Calculated properties

| Compound | Case | Method | Remark | Solute segregation energy, referenced to a substitutional site in bulk CoSi (negative values favour segregation) [eV] |
|---|---|---|---|---|
| Si substituting for Co at the coincidence interface of B20 CoSi(001) with bcc Ta(110) | substituting on the most open Co site, one antisite atom per 1.15 nm², matched at 6:15 surface cells, rotated by 1°, Ta strained by 2.7% and -3.2% | DFT (r2SCAN) | not checked against measurements; an idealized interface, with no sites tried inside the Ta; the host has moments that may be an artifact; the interface was relaxed in a higher electronic state | -1.80 |
| S substituting for Si at the coincidence interface of B20 CoSi(001) with O-terminated α-quartz SiO2(0001) | substituting for Si 0.7 Å from the interface plane, one solute atom per 1.54 nm², matched at 8:7 surface cells, rotated by 0°, SiO2 strained by 2.9% and 1.8% | DFT (r2SCAN) | not checked against measurements; an idealized interface, with no sites tried inside the SiO2; the partner has distorted; the host has moments that may be an artifact; the interface was relaxed in a higher electronic state; the solute relaxes over 1 Å off that site | -1.75 |
| Cl substituting for Si at the coincidence interface of B20 CoSi(001) with N-terminated TiN(111) | solute substitution for Si at a distance of 0.8 Å from the interface plane, one solute per 1.15 nm², 6:15 surface-cell coincidence, 0° rotation, strain on TiN 1.5% and -2.4% | DFT (r2SCAN) | not checked against measurements; an idealized interface, with no sites tried inside the TiN; the host has moments that may be an artifact; the interface was relaxed in a higher electronic state | -2.49 |